Simulation summary

compound; symmetry; system; theory; remark; result
trigonal Li₂MnN₂; P3̄m1; C(N) center, 12.5% C doping; r2SCAN+rVV10; -; "net spin moment of the cell 11 μB; largest spin moment on one atom 2.975 μB"
L12 Fe₃Ge(111) surface; -; 6.2-Å-thick slab; DFT (PBEsol); -; net magnetic moment 1.68 μB/atom
rhombohedral AlH₃(112̄0) surface; R3̄c; 6.7-Å-thick slab; revPBE+D3(BJ); doubtful: it includes the strain energy of another functional's geometry; surface energy 0.85 J/m2
trigonal ZrSnSSe₃; P3m1; Cl(S) center, 1/4 substitution; rev-vdW-DF2; doubtful: it includes the strain energy of another functional's geometry; substitution energy -0.24 eV
SnSiGe2; Fmm2; -; DFT (PBEsol); -; volume 26.3 Å³/atom
TaNbW₂S₈; -; Ta(W)⁰ center in a sheet, supercell size: 36 atoms; DFT (PBE); -; work function 5.89 eV
4H-SiC; -; V(C)⁰ center (site 1 of 2), supercell of 72 atoms, under silicon-rich conditions; DFT (r2SCAN); -; formation energy 4.63 eV
trigonal Ta₂Nb₂BC; P3̄m1; -; DFT-LDA; -; "lattice constant a 3.101 Å; lattice constant c 9.892 Å; density 11.50 g/cm³; mean distance to the nearest neighbour 2.196 Å; shortest distance between two atoms 2.174 Å"